First-principles data

When cubic Ba4SiP4 (space group P-43n, cubic) is calculated with r2SCAN+rVV10, the average electron effective mass is 2.10 m_e. When Rb3MgCl5 (space group I4/mcm) is calculated with r2SCAN+rVV10, the average electron effective mass is 0.42 m_e. We ran r2SCAN+U on triclinic Mg2FeMoO6 (space group P1, triclinic) and found that its average electron effective mass is 3.40 m_e. When C14H11CsO4 (space group C2/c) is calculated with r2SCAN+rVV10, the average electron effective mass is 6.20 m_e. When monoclinic LaYCrN4 (space group P2_1/m, monoclinic) is calculated with r2SCAN meta-GGA, the average electron effective mass is 1.80 m_e. When monoclinic BaBiBS4 (space group P2_1/m, monoclinic) is calculated with r2SCAN meta-GGA, the average electron effective mass is 0.64 m_e. We ran r2SCAN meta-GGA on Rb2ZnO2 (space group Ibam) and found that its average electron effective mass is 0.35 m_e. We ran r2SCAN meta-GGA on CsMg2Zn2P3 (space group P-4m2) and found that its average electron effective mass is 0.38 m_e. We ran r2SCAN meta-GGA on trigonal PaPdGeH (space group P3m1, trigonal) and found that its average electron effective mass is 5.20 m_e. We ran r2SCAN+rVV10 on trigonal Cs3LiMg2Cl8 (space group P-3m1, trigonal) and found that its average electron effective mass is 0.44 m_e. We ran r2SCAN meta-GGA on K4As2O7 (space group C2/c) and found that its average electron effective mass is 0.53 m_e. When tetragonal Ca3Ta2O8 (space group I4_1/a, tetragonal) is calculated with r2SCAN meta-GGA, the average electron effective mass is 8.70 m_e. We ran r2SCAN+rVV10 on Ba3MnNpS6 (space group R-3c) and found that its average electron effective mass is 28.00 m_e. We ran r2SCAN+rVV10 on monoclinic C10H18CaCl2N2O4 (space group P2_1/c, monoclinic) and found that its average electron effective mass is 8.50 m_e. When monoclinic K3InCl6 (space group P2_1/c, monoclinic) is calculated with r2SCAN+rVV10, the average electron effective mass is 0.85 m_e. When orthorhombic Cs2LiInAs2 (space group Ibam, orthorhombic) is calculated with r2SCAN+rVV10, the average electron effective mass is 0.59 m_e. We ran r2SCAN meta-GGA on KReF8 (space group P4/nmm) and found that its average electron effective mass is 12.00 m_e. When rhombohedral Tl2CaMnCl6 (space group R-3, rhombohedral) is calculated with r2SCAN+U+rVV10, the average electron effective mass is 0.75 m_e. We ran r2SCAN meta-GGA on monoclinic Na3BiPu2S6 (space group C2/m, monoclinic) and found that its average electron effective mass is 20.00 m_e. We ran r2SCAN+rVV10 on trigonal Rb2GdYSe4 (space group P-3m1, trigonal) and found that its average electron effective mass is 0.66 m_e. When C18H12N2O2Pt (space group P21/c) is calculated with r2SCAN+rVV10, the average electron effective mass is 10.00 m_e. We ran r2SCAN+rVV10 on monoclinic KScGeTe3 (space group P2_1/m, monoclinic) and found that its average electron effective mass is 0.36 m_e. We ran r2SCAN+rVV10 on monoclinic C8H4Cu3IN8 (space group C2/m, monoclinic) and found that its average electron effective mass is 6.50 m_e. We ran r2SCAN meta-GGA on tetragonal Ba2YbTaO6 (space group I4/m, tetragonal) and found that its average electron effective mass is 13.00 m_e.